{"formula": "Al3PdTa2", "sg": "P63/mmc", "case": "neutral Al-on-Pd antisite, 36-atom supercell, elemental reference states", "xc": "r²SCAN+SOC", "remark": "doubtful: it includes the strain energy of another functional's geometry", "formation enthalpy [eV]": 1.2}
{"formula": "HfZrTaS6", "sg": "P312", "case": "neutral Hf interstitial, 27-atom cell, from the pure elements", "xc": "MACE-MPA-0 (machine-learned potential)", "remark": "doubtful: it includes the strain energy of another functional's geometry", "formation enthalpy [eV]": -1.8}
{"formula": "AgHg2GaSe4", "sg": "I-42m", "case": "neutral Ga interstitial, 32-atom cell, from the pure elements", "xc": "BEEF-vdW", "remark": "doubtful: it includes the strain energy of another functional's geometry", "formation enthalpy [eV]": 1.4}
{"formula": "InTi5", "sg": "P-62m", "case": "neutral In-on-Ti antisite (next to 2 In and 10 Ti), In-rich environment, 36 atoms per supercell", "xc": "PBEsol", "formation enthalpy [eV]": -0.4}
{"formula": "SnGe7", "sg": "P-4m2", "case": "neutral Ge vacancy (site 4 of 4), 32-atom cell, Sn-rich", "xc": "HSE06", "remark": "doubtful: it includes the strain energy of another functional's geometry", "formation enthalpy [eV]": 3.2}
{"formula": "Sc4CSe3", "sg": "Cmmm", "case": "neutral Sc vacancy (13-fold site), 32-atom cell, from the pure elements", "xc": "r2SCAN", "formation enthalpy [eV]": 3.1}
{"formula": "AlHg2KS4", "sg": "I222", "case": "neutral Hg-on-Al antisite, 32-atom supercell, elemental reference states", "xc": "r2SCAN", "formation enthalpy [eV]": 4.5}
{"formula": "CaGeTa", "sg": "P4/nmm", "case": "neutral Ta vacancy defect, 24-atom supercell, elemental reference states", "xc": "BEEF-vdW", "remark": "doubtful: it includes the strain energy of another functional's geometry", "formation enthalpy [eV]": 2.5}
{"formula": "Sc3CoAu2", "sg": "P4/mmm", "case": "neutral Au-on-Sc antisite (14-fold site), 24-atom cell, from the pure elements", "xc": "PBEsol", "formation enthalpy [eV]": 0.9}
{"formula": "Ag2Ca", "sg": "Imma", "case": "neutral Ca vacancy defect, Ag-rich environment, 24 atoms per supercell", "xc": "SevenNet-l3i5 (machine-learned potential)", "formation enthalpy [eV]": 1.1}
{"formula": "Cu3O12Ti4", "sg": "Im-3", "case": "neutral Cu vacancy defect, 38-atom supercell, elemental reference states", "xc": "HSE06", "remark": "doubtful: it includes the strain energy of another functional's geometry", "formation enthalpy [eV]": 3.2}
{"formula": "Ag2AuInSc4", "sg": "R-3m", "case": "neutral Au-on-Sc antisite (14-fold site), 32-atom supercell, elemental reference states", "xc": "mBEEF", "remark": "doubtful: it includes the strain energy of another functional's geometry", "formation enthalpy [eV]": 0.5}
{"formula": "Ga3La2Pt4Y", "sg": "C222", "case": "neutral Ga-on-Pt antisite (site 3 of 3), 30-atom supercell, elemental reference states", "xc": "PET-OMAD-S (machine-learned potential)", "remark": "doubtful", "formation enthalpy [eV]": 1.2}
{"formula": "O8TiV3", "sg": "Pm", "case": "neutral O vacancy defect (site 4 of 8), 24-atom supercell, elemental reference states", "xc": "r²SCAN+rVV10", "remark": "doubtful: it includes the strain energy of another functional's geometry", "formation enthalpy [eV]": 4.7}
{"formula": "Se10Sn3Ta2", "sg": "P-3m1", "case": "neutral Ta-on-Sn antisite (site 2 of 2), 45-atom supercell, elemental reference states", "xc": "r²SCAN+D3(BJ)", "formation enthalpy [eV]": -1.2}
{"formula": "In3N6Sc2Y", "sg": "Pmm2", "case": "neutral Sc-on-In antisite (site 3 of 3), 24-atom supercell, elemental reference states", "xc": "SevenNet-0 (machine-learned potential)", "formation enthalpy [eV]": -4.4}
{"formula": "CuPd5Sn2", "sg": "Pbam", "case": "neutral Pd vacancy defect (site 1 of 3), 32-atom supercell, elemental reference states", "xc": "r2SCAN", "formation enthalpy [eV]": 1.2}
{"formula": "In5S7", "sg": "C2/m", "case": "neutral In vacancy (site 3 of 3), 36-atom cell, S-rich", "xc": "r2SCAN", "formation enthalpy [eV]": -1.1}
{"formula": "C4MoTi2Zr", "sg": "R3m", "case": "neutral Mo-on-Zr antisite, 32-atom supercell, elemental reference states", "xc": "PBEsol", "formation enthalpy [eV]": 1.8}
{"formula": "HfN3NbZr", "sg": "P-6m2", "case": "neutral N vacancy defect (next to 3 Nb and 3 Zr), 48-atom supercell, elemental reference states", "xc": "HSE06", "remark": "doubtful: it includes the strain energy of another functional's geometry", "formation enthalpy [eV]": 3.4}
{"formula": "AlAs2Ga7Sb6", "sg": "Cm", "case": "neutral Ga vacancy defect (site 4 of 5), 32-atom supercell, elemental reference states", "xc": "r²SCAN+D4", "remark": "doubtful", "formation enthalpy [eV]": 2.3}
{"formula": "Sn2Ge3S2Se3", "sg": "Cm", "case": "neutral Ge vacancy (next to 2 S and 4 Se), 30-atom cell, from the pure elements", "xc": "r2SCAN", "remark": "doubtful: it includes the strain energy of another functional's geometry", "formation enthalpy [eV]": -0.2}
{"formula": "Ba2PbSe4Sr", "sg": "P2/m", "case": "neutral Ba vacancy defect (site 2 of 2), 32-atom supercell, elemental reference states", "xc": "HSE06", "remark": "doubtful: it includes the strain energy of another functional's geometry", "formation enthalpy [eV]": 7.4}
{"formula": "CoRuSi2Ta2", "sg": "R-3m", "case": "neutral H interstitial defect, 24-atom supercell, elemental reference states", "xc": "r2SCAN", "formation enthalpy [eV]": -0.1}